Calculations on Pb2HgSnTe4 (P2/m) with SevenNet-l3i5 (machine-learned potential) yield an energy of formation of -0.28 eV/atom.